DFT results

## pseudomorphic Si0.5Ge0.5/Si(001), Si atom (bonded to 2 Ge at 2.39 Å and 1 Si at 2.48 Å; 2.0 Å from the defect's centre; 4.9 Å into the Si0.5Ge0.5 from the interface) at a Si vacancy (charge 0; 3.5 Å into the Si0.5Ge0.5 from the interface) in a stack
HSE06 hybrid DFT results
remark: one small model of the interface
net charge on Si from ground-state IAO population analysis: 0.04 e

## 4H-SiC, C(i)-C(i) complex, in its lowest form at each charge
HSE06 hybrid DFT results
remark: not checked against measurements
relaxation volume of the defect with charge +1, electron chemical potential at the VBM: 20.1 Å^3
relaxation volume of the defect with charge +1, electron chemical potential at the CBM: 20.5 Å^3
dΔE_f/dε for (001) in-plane biaxial strain (positive in tension), q = +1, εF = 0 at the VBM: -771 meV/%
strain derivative of the defect formation energy for uniaxial stress along [100] (tensile strain positive), charge state +1, EF at the VBM, minimum over defect orientations: -427 meV/%
upper limit over orientations of the formation energy vs. tensile strain slope, uniaxial stress along [100], charge +1, Fermi energy at the valence band edge: -61 meV/%

## amorphous oxide of Ga and Zn in the atomic ratio 5:1, Ga atom (bonded to 4 O; 3.89 Å from the defect) at interstitial H (charge -1; as H on metal; nearest metals Ga at 1.6 Å, Ga at 2.6 Å, Ga at 2.7 Å, Ga at 2.8 Å and Zn at 2.9 Å)
HSE06 on r2SCAN geometries results
remark: such values missed their lab check; a learned potential made the glass; usually not the lowest form at this charge
⁷¹Ga NMR quadrupolar coupling parameter C_Q: 10.6 MHz

## TiN(111) surface with every next-layer N site occupied by NH, reaction N-H* + Hf(NEtMe)4 → N-Hf(NEtMe)3* + HNEtMe (first ligand exchange), 0.93 nm² cell
RPBE//r2SCAN+rVV10 results
remark: r2SCAN+rVV10 missed its lab check on barriers; crowded by its periodic images; includes a rearrangement after desorption
energetic span of the reaction path, desorption included (largest rise from any state to a later one): 3.21 eV

## aqueous reaction of H3PO4 with Zr(OH)3-NH2 (a model cluster for the oxidised surface of zirconium nitride) that breaks the Zr–N bond, 3 further explicit waters, etchant at 1 mol/L, an alternative to the lowest path found, a path on which the metal first binds the new group
PBE0-D3(BJ)/SMD//B3LYP-D4 results
remark: this method missed its lab check; the metal has fewer neighbors than in many solids, so may react far more easily than its film; the metal may hold too few waters; ωB97M-V's barriers on metals are below measured ones
Gibbs free energy of activation ΔG‡ at 25 °C for the greatest climb from the reactants or any previously reached minimum: 61.4 kJ mol⁻¹

## Ni3Si (space group Pm-3m, No. 221), Ar(i) defect, most stable site, Ar takes a site of Si and pushes that atom out, Ar next to 11 Ni and 1 Si, one Si atom moved from its own site to a site of Ni, host Ni displaced off the lattice sites
r2SCAN meta-GGA results
remark: rough, from a coarse k-mesh
relaxation volume: 30.9 Å^3

## amorphous oxide of In and Ga in the atomic ratio 1:1, O atom (bonded to 2 In and 1 Ga at 1.85 to 2.22 Å), defect-free, quenched sample 7
r2SCAN meta-GGA results
remark: such values missed their lab check; a learned potential made the glass
¹⁷O NMR quadrupolar coupling parameter C_Q: 4.55 MHz
asymmetry parameter of the nuclear quadrupole interaction: 0.33

## the reaction Al(CH3CH(CH2)CH3)3Cl* → Al(CH3CH(CH2)CH3)3* + Cl* on Al-terminated NiAl(100)
r2SCAN+rVV10//rev-vdW-DF2 results
remark: the same calculation in rev-vdW-DF2 missed its lab check; no saddle was found on the path
top of the proposed energy profile, referenced to the adsorbed reactant: 0.62 eV

## adsorbed Zn 2-mer on O-modified Ru(0001) (2×2 adlayer, θ = 1/4, hcp threefold sites), unreacted with the surface
r2SCAN+rVV10 results
remark: this method missed its lab check; the slab's magnetism may be an artefact
ΔE(upright or heaped − flat-lying): 1.09 eV

## single Si vacancy in the near-interface region of Si4O5N2 on (001)-oriented Si, 7.7 Å into the Si from interface 1, at a site bonded to 4 Si
HSE06 hybrid DFT results
remark: one site in one model; a broken-symmetry spin state; this method missed its lab check
energy of the 0/-1 charge transition level above the valence-band maximum of silicon: 0.71 eV
(0/-1) charge transition level below the CBM of Si: 0.42 eV
(0/-1) charge transition level above the VBM of amorphous Si4O5N2: 3.23 eV
(0/-1) charge transition level below the CBM of amorphous Si4O5N2: 2.78 eV

## ligand-exchange intermediate for WH3(O)Cl(g) + BH3(g) → WH4(O)(g) + BH2Cl(g), singlet, with both the old and the new bonds
ωB97X-D3(BJ) results
tungsten–chlorine distance for the bond that the reaction cleaves: 2.49 Å
Mayer bond order of the reaction's scissile W–Cl bond: 0.48
boron–hydrogen distance for the bond that the reaction cleaves: 1.28 Å
Mayer bond order of the reaction's scissile B–H bond: 0.65
W–H distance (bond formed in the reaction): 1.94 Å
Mayer bond order (MBO) of the W–H bond created during the reaction: 0.30

## amorphous oxide of In and Ga in the atomic ratio 1:2, O atom (bonded to 3 Ga; 3.31 Å from the defect) at interstitial H (charge -1; as H on metal; nearest metals Ga at 1.5 Å, In at 2.7 Å, Ga at 2.8 Å, Ga at 3.5 Å and Ga at 3.6 Å)
LAK on r2SCAN geometries results
remark: such values missed their lab check; a learned potential made the glass; usually not the lowest form at this charge; includes a lasting rearrangement of the glass
¹⁷O NMR quadrupolar coupling parameter C_Q: 4.63 MHz

## cleavage of one H atom from adsorbed SiHCl3 to form SiCl3* and H* on the Sc/Si termination of ScSi(010) (axes chosen so that c < a < b)
harmonic transition-state theory on optB88-vdW//rev-vdW-DF2 results
remark: the same calculation in rev-vdW-DF2 missed its lab check on barriers; the path may rise further; it probably has a faster way to split; only an estimate, as no saddle converged; a reactant or product has no intact minimum; further bonds break past the saddle
log10 of the reverse rate constant in s⁻¹ at 300 °C, per site at unit coverages: 13.1

## zb-AlN:B,Gd with B on 12.5% and Gd on 12.5% of cation sites, stress-free, one quasi-random Al36B6Gd6N48 cell
r2SCAN+rVV10 results
crystal volume per cation-sublattice site: 21.55 Å^3

## Ti2AlN (space group P63/mmc, No. 194), F diffusing interstitially, in the slowest direction, along [001]
r2SCAN+rVV10 + harmonic transition-state theory on rescaled r2SCAN geometries and vibrations results
remark: not checked against measurements; one saddle of the network is mostly a move of host atoms, with an assumed prefactor
base-10 logarithm of the diffusivity D (m²/s) at 100 °C: -77.7
base-10 logarithm of the diffusivity D (m²/s) at 400 °C: -45.4
base-10 logarithm of the diffusivity D (m²/s) at 800 °C: -30.5
effective activation energy of diffusivity, −kB d(ln D)/d(1/T), at 400 °C: 5.36 eV
log₁₀ of the diffusivity prefactor in m²/s at 400 °C: -5.3

## CH3OH(ads) → CH3O(ads) + H(ads) on Ir(111) at a CO precoverage of 3.9 nm⁻², 1.03 nm² cell
optB88-vdW//rev-vdW-DF2 results
remark: the same calculation in rev-vdW-DF2 missed its lab check on clean surfaces' barriers
forward barrier Ea,fwd, referenced to the adsorbed reactant: 0.77 eV
activation energy of the reverse reaction from the separately adsorbed products: 0.47 eV
ΔEa,app (covered − clean), with gas-phase reference states: 0.15 eV

## RuAl (space group Pm-3m, No. 221), Si-O pair (Si on Al's site and interstitial O), CsCl type structure, 108-site supercell, 4.46 Å apart, sharing no host neighbours, O beside 2 Al and 2 Ru
PBEsol on rescaled r2SCAN geometries results
remark: not checked against measurements
binding energy of the complex (positive if association is favoured): 0.001 eV

## amorphous InGaZnO4 generated with a cooling rate of 3 K/ps, mean spectrum of 8 random O atoms, defect-free, quenched sample 8, 1 eV broadening, energy scale calibrated to ZnO's measured peak
LAK with a full core hole on r2SCAN geometries results
remark: not checked against measurements; a learned potential made the glass
σ_abs at the only O K-edge peak: 0.94 Mb

## a Si dangling bond (backed by three Si) near the interface of HfO2 on Si(001), 0.6 Å into the Si from interface 1, the upper (001) face of Si against HfO2, total charge 0, reaction: Si• + HCl → Si-Cl + H
HSE06 hybrid DFT results
remark: one path at one site in one model; the bonds that change differ from those named; the released atom ends up bonded, not free; not checked against measurements
forward activation energy: 0.11 eV
activation energy of the reverse reaction: 1.52 eV
ΔE = E_final − E_initial: -1.41 eV

## MgO, Os(Mg) defect, charge +1, spin 1/2, about D4h symmetry
PBEsol on HSE06 geometries results
N↑ − N↓ summed over all Mg atoms: 0.02 electrons
N↑ − N↓ summed over all O atoms: 0.26 electrons
N↑ − N↓ summed over all Os atoms: 0.72 electrons

## low-cristobalite SiO2(101) bearing 4.9 OCH3/nm², one impact of a neutral 25 eV Ar atom, incident along the normal, on a line that passes 2.00 Å from H 1.9 Å above the top and 1.51 Å from H 0.6 Å above the top, slab at 0 K
PBEsol on r2SCAN geometries results
remark: not checked against measurements; one trajectory, not a mean
net energy change after the Ar impact: relaxed slab with the Ar plus whatever left it at rest, minus pristine slab plus free Ar: 2.08 eV

## the second transition state in the aqueous cleavage of the Si-O bond of Si(C2H5)(CH3)2-OSiH3 (a cluster model of a silylated oxide or low-k film) by HF2⁻, 3 further explicit waters, etchant at 1 mol/L, associative path; at this point: Si-O breaks and H transfer
B3LYP-D4/C-PCM results
interatomic distance r(Si-O) for the bond to the departing group: 2.292 Å
magnitude of the imaginary frequency ν‡: 121 cm-1

## SiCl4 adsorbed on Si-terminated CoSi2(111) precovered with 2.7 Me-amd per nm², 1.49 nm² cell, Me-amd: N,N'-dimethylacetamidinate
RPBE//rev-vdW-DF2 results
remark: the same calculation in rev-vdW-DF2 missed its lab check on clean surfaces; the layer has a lower arrangement that the search missed
adsorption energy (negative values indicate binding): -0.16 eV

## Si on Ga's site with added H near the interface of Al2O3 on Al0.25Ga0.75N(0001), 3.4 Å into the Al0.25Ga0.75N from interface 1, the Ga face, (0001), of Al0.25Ga0.75N against Al2O3
r2SCAN meta-GGA results
remark: one site in one model; the passivant doesn't stay bonded at the defect; the same calculation in HSE06 missed its lab check
thermodynamic charge transition level ε(+2/0) referenced to the Al0.25Ga0.75N valence band maximum: 2.03 eV